Fe3Pd2Ni (space group Imma, No. 74) / PBEsol / longitudinal sound velocity vl (polycrystalline) 5.742 km s⁻¹ / polycrystalline transverse sound velocity 3.045 km s⁻¹ / Debye temperature from elastic constants 437.4 K